Simulation summary

Compound, Case, Method, Remark, Fermi level above the conduction band edge (undoped host with as many electrons in rigid bands) [eV], Density of states at the Fermi level (undoped host with as many electrons in rigid bands) [per eV per cm³]
cubic BN (F-43m) with O on 1.56% of the N sites (1.3×10²¹ cm⁻³), "periodic array of neutral dopants, at the undoped r2SCAN lattice, no spin-orbit coupling", HSE06 on r2SCAN geometries, not checked against measurements, 0.494, 4.2e+21